With r2SCAN+rVV10, we obtain for the reaction BH2* → BH* + H* (decomposition of an adsorbed fragment; the group's H moves to a surface Si atom that is three or more bonds from its site, and its B atom bonds to a surface Si atom that is two bonds from its site) at the two atoms of one dimer (Si-BH2 and Si-H) on otherwise clean Si(001)-2×1, with one Ge atom in the nearest like top site that isn't bonded to the site (2.36 nm² cell) (remark: a bare dimer is flat rather than buckled in some state; the surface rearranged as it relaxed) a ZPE(final state) − ZPE(initial state) of 0.01 eV.
With PBEsol on r2SCAN+rVV10 geometries, we obtain for a t-ZrO2 (101) slab in vacuum (P42/nmc, 5 cation layers) (indexed with a = 3.6 Å, b = 3.6 Å, c = 5.2 Å, (1×2) surface cell, unpassivated) (remark: not checked against measurements) a surface energy per unit area (mean of both faces) of 1.17 J/m², a relative energy with the bulk monoclinic (P21/c) phase set to zero of 409.4 meV per cation, a parent-crystal ΔE vs. bulk monoclinic (P21/c) of 78.7 meV per cation and an absolute value of the vacuum-level discontinuity across the film of 0.00 eV.
With PBE0-D3(BJ)//ωB97X-D3(BJ), we obtain for the gas-phase dissociative electron attachment e⁻ + WF5(NHMe) → WF4(NHMe)⁻ + F (remark: not checked against measurements) a 0 K thermochemical limit for the reaction of 3.01 eV.
With ωB97M-V//ωB97X-D3(BJ), we obtain for the gas-phase dissociation Al(acac)2⁻ → Al(acac) + acac⁻ (acac: acetylacetonato) (remark: not checked against measurements; a ground state's spin is unsure; spin-contaminated) an energy change on dissociation at 0 K of 3.00 eV.
With r²SCAN, we obtain for a vacancy of As in zinc-blende AlAs (F-43m) (charge -1) (remark: the vacancy's electrons may be shared out unevenly) a ⟨q_Bader⟩ over 4 Al atoms at 2.1 Å from the defect centre of 1.31 e, a ⟨q_Bader⟩ over 4 As atoms at 3.7 Å from the defect centre of -1.91 e, a ⟨q_Bader⟩ over 8 As atoms at 4.0 Å from the defect centre of -1.99 e and a ⟨q_Bader⟩ over 4 Al atoms at 4.8 Å from the defect centre of 1.99 e.
With r2SCAN ΔSCF on r2SCAN+rVV10 geometries, we obtain for a surface Ru atom (bonded to 6 Al and 4 Ru, and to C and O of the adsorbate; 0.1 Å above the adsorbate-free surface's top heavy atom) beside intact adsorbed HCHO on bare RuAl (110) substrate (coverage = 1.00/nm2) (remark: its lab check passed, but had no case like this) a Ru 3d5/2 core-level shift with respect to the substrate line of 0.31 eV, an initial-state term of ΔE_B(Ru 3d5/2) relative to the substrate line of 0.38 eV and a final-state component of the Ru 3d5/2 CLS (referenced to the substrate line) of -0.07 eV.
Calculations on the reaction SiI3OC(CH3)(CHC(CH3)(O))* → acac* + SiI3* on Si-terminated MnP-type RhSi(011) (axes b < a < c) (acac: acetylacetonate) with r2SCAN+rVV10//rev-vdW-DF2 (remark: the same calculation in rev-vdW-DF2 missed its lab check; a lower, chelated state may have been missed; only an estimate, as no saddle converged; a reactant or product has no intact minimum; further bonds break past the saddle) yield a forward activation barrier from the adsorbed reactant of 0.71 eV.
Calculations on a C atom (bonded to 3 F and C; 2.9 Å above the adsorbate-free surface's top heavy atom) of intact adsorbed hexafluoroacetylacetone (enol) on (111)-oriented CoSi2 with a bare surface ending in the atomic planes Si, Co, Si (coverage = 0.91/nm2) with PBEsol ΔSCF on r2SCAN+rVV10 geometries (remark: its lab check passed, but had no case like this) yield a C 1s BE (vs. E_F, one-point calibration to experiment) of 291.08 eV.
Calculations on an O atom (bonded to 2 In and 2 Ga; to 2 In and 1 Ga without the defect; 2.94 Å from the defect) at an O vacancy holding one H (charge -1; as H on metal; the missing O was bonded to 1 In, 1 Ga and 1 Zn; nearest metals Ga at 1.7 Å, Zn at 1.9 Å, Zn at 2.9 Å, In at 3.2 Å and In at 3.6 Å) in amorphous InGaZnO4 of low density (5.24 g/cm³) with HSE06 on r2SCAN geometries (remark: such values missed their lab check; a learned potential made the glass; it may ionize in a larger cell; metals trap two of the electrons, and in HSE06 such forms are almost never as stable as charge +1) yield an oxygen-17 quadrupolar coupling C_Q of 2.19 MHz.
Calculations on the surface reaction SiH3I_ad → SiH3_ad + I_ad on Si-precovered, Si-terminated C54-TiSi2(111) (15.4 Si_ad nm⁻²) (1.36 nm² surface supercell) with RPBE//rev-vdW-DF2 (remark: the surface itself rearranges; the layer is metastable) yield an E_a,app (from the gas-phase reactant) of 0.63 eV.
With r2SCAN+rVV10, we obtain for the reaction H* + H* → H2(g) (recombinative desorption) at the two atoms of one dimer (Si-H and Si-H) on H-covered Si(001)-2×1, calculated in a cell of four dimers (surface cell area 1.18 nm²) a zero-point correction to the activation barrier of -0.10 eV and a ZPE correction to the reaction energy, with separated products as the final state of -0.16 eV.
With PBEsol, we obtain for Gd,Ti-codoped t-ZrO2 (P42/nmc) with 12.5% Gd and 6.25% Ti on the cation sublattice and 3.12% of O sites vacant for charge compensation (0 GPa, Zr26Gd4Ti2O62 quasirandom supercell, single configuration) (remark: the same calculation in r2SCAN+rVV10 missed its lab check; the polar phase is strongly distorted; the tetragonal cell has distorted in this method) a ΔE relative to the polar Pca2_1 phase of -31.0 meV per formula unit.